Computed values

1. AgMnP (P-62m): MACE-MPA-0 (machine-learned potential) minimum optical phonon frequency ω<sub>min</sub> at the Γ point (imaginary modes negative) -74.18 cm⁻¹
2. hexagonal close-packed lutetium: PBE minimum optical phonon frequency ω<sub>min</sub> at the Γ point (imaginary modes negative) 69.36 cm⁻¹